Q: What does HSE06+D3 give for orthorhombic CO₂ [Pbcn] (remark: doubtful)?
A: The hole effective mass (harmonic mean over directions) is 3.579 m0.

Task: estimate the MS-PBEl result for tetragonal Ti₂Rh [I4/mmm] (uniaxial [001] strain of +3%, laterally clamped).
Answer: DOS within ~0.2 eV of EF 0.456 states/eV per atom, ⟨vF⟩ 4.156 10⁵ m/s, strain energy Es 8.702 meV/atom and uniaxial stress σ (positive in tension) 6.293 GPa